Simulation summary

compound, space group, system, functional, remark, ΔH_f [eV per atom]
tetragonal EuAg2Ga2, "I4/mmm, no. 139", -, DFT-r2SCAN, -, -0.37
PbHgS2, P4/mmm, -, BEEF-vdW, -, -0.25
hexagonal Zr3CN2, "P-6m2, no. 187", -, LAK, doubtful: it includes the strain energy of another functional's geometry, -1.44
4Hc-TaSe2, "P63mc, no. 186", -, MACE-MPA-0 (machine-learned potential), doubtful: it includes the strain energy of another functional's geometry, -0.83
Ga3AlAs4, P3m1, -, DFT-r2SCAN, -, -0.49
TaPt4S6Se4, P3m1, -, DFT (LDA), doubtful: it includes the strain energy of another functional's geometry, -0.55
rhombohedral Na4CuP2, "R-3m, no. 166", -, r2SCAN+rVV10, doubtful: it includes the strain energy of another functional's geometry, -0.36
orthorhombic CsTlCu2I4, "I222, no. 23", -, PET-MAD-S 1.6+D3(BJ) (machine-learned potential), -, -0.81
trigonal ordered VSnS1.5Se2.5, "P3m1, no. 156", FM ordering, r2SCAN+D3(BJ), doubtful: it includes the strain energy of another functional's geometry, -0.65
trigonal VMoP2, "P3m1, no. 156", -, PET-MAD-S 1.6 (machine-learned potential), -, -0.79
cubic Li2CdSi, "F-43m, no. 216", -, DFT-PBEsol, -, -0.24
monoclinic Pb2CdS2Se, "C2/m, no. 12", -, DFT-r2SCAN, -, -0.68
monoclinic CsRbAgBi, "P21/m, no. 11", -, vdW-DF3-opt2, doubtful: it includes the strain energy of another functional's geometry, -0.35
cubic Pt3Mg7, "Im-3m, no. 229", -, MACE-MPA-0 (machine-learned potential), -, -0.60
Cd2Hg2Te3S, P1, -, mBEEF, -, -0.40
trigonal Ca2YTe3, "P-3m1, no. 164", -, TM, -, -1.60
trigonal Bi2SbTe3, "P-3m1, no. 164", -, r2SCAN+rVV10, -, -0.21
rhombohedral AsGaCl6, "R-3, no. 148", -, DFT-HSE06, -, -0.75
tetragonal Ta2MnIn, "P4/mmm, no. 123", -, DFT-PBEsol, -, 0.01
Ba2Cu2STeF2, P4mm, -, DFT (LDA), doubtful: it includes the strain energy of another functional's geometry, -2.16
orthorhombic MnGeO2, "Cmc21, no. 36", -, rev-vdW-DF2, -, -1.28
tetragonal Au2CuP, "P4/mmm, no. 123", -, MS0, -, 0.25
Na2BiSbO4, C2, -, MACE-MPA-0+D3(BJ) (machine-learned potential), -, -1.67
Hf3S4Te2, P3m1, -, r2SCAN+D3(BJ), -, -1.57
triclinic C16Cl8N2, "P-1, no. 2", -, rVV10, -, 0.02
orthorhombic Au3AgIn3Sb2, "C222, no. 21", -, PET-OMAD-S (machine-learned potential), -, -0.11
monoclinic Rb2KI3Br6, "C2/m, no. 12", -, PET-OMAD-S (machine-learned potential), -, -1.06
orthorhombic YZn2AlGa, "P2221, no. 17", -, DFT-PBEsol, -, -0.43
monoclinic Mn2Ni2Al7, "C2/m, no. 12", -, PET-OMat-S (machine-learned potential), -, -0.39
BaAgNaSe2, Cmme, -, DFT-r2SCAN, -, -1.22
VW3, Immm, -, MS-B86bl, doubtful: it includes the strain energy of another functional's geometry, -0.11
Mg5S4Te, I-4, -, DFT-HSE06, doubtful: it includes the strain energy of another functional's geometry, -1.42